DFT results

| compound | symmetry | case | method | result |
|---|---|---|---|---|
| Ta8Nb intermetallic | I4/mmm | - | MACE-MPA-0 (machine-learned potential) | formation energy 0.0 eV per atom |
| CeAgAs2 | P4/nmm | neutral silver-on-cerium antisite, 32-atom cell, μ_i = μ_i(pure element) | DFT-PBEsol | formation energy 4.2 eV |
| CaRh2Si2 | I4/mmm | (100) surface, 4.0 Å film | DFT-HSE06 | calculated band gap 0.0 eV |
| Cs2TaBr6 | Fm-3m | neutral Cs vacancy, 36-atom cell, from the pure elements | DFT-PBEsol | formation energy 2.4 eV |
| Zr2GaN | R3m | neutral N vacancy, 28-atom cell | DFT-HSE06 | density of states within about 0.4 eV of the Fermi level 0.420 states/eV per atom |
| SrPd2As4 | I4/mmm | - | DFT-r2SCAN | elastic constant C33 113.8 GPa; elastic constant C44 9.13 GPa; Poisson's ratio (Hill average) 0.399; longitudinal speed of sound in a polycrystal 4.026 km/s; transverse speed of sound in a polycrystal 1.653 km/s; elastic Debye temperature 195.5 K |
| Ta6V7 intermetallic | R-3m | (10-11) facet, film 8.5 angstroms in thickness | DFT-PBEsol | density of states within about 0.2 eV of the Fermi level 1.277 states/eV per atom |
| zirconium vanadium molybdenum nitride (ZrV3Mo2N6) | P3m1 | neutral C_i center, vs. pure elements, 48 atoms/cell | PET-MAD-S 1.6 (machine-learned potential) | formation energy 4.8 eV |
| MgPd6Zn5 intermetallic | Cmmm | (010) facet, film 18.4 angstroms in thickness | DFT-HSE06 | density of states within about 0.2 eV of the Fermi level 0.244 states/eV per atom |
| CaSn2 | - | (10-10) film, about 12 Å thick, with Ge for the outermost Sn | TASK | density of states within about 0.2 eV of the Fermi level 0.451 states/eV per atom |
| potassium silver gold arsenide (K3Ag2AuAs2) | C2/m | - | DFT-HSE06 | volume 28 Å³ per atom |
| Y2Cu2Ga intermetallic | Immm | (100) facet, film 8.2 angstroms in thickness | DFT-r2SCAN | density of states within about 0.2 eV of the Fermi level 0.829 states/eV per atom |